At the r²SCAN level, orthorhombic BeCu4Ti (space group Cmc21) shows an incompressibility of 159 GPa.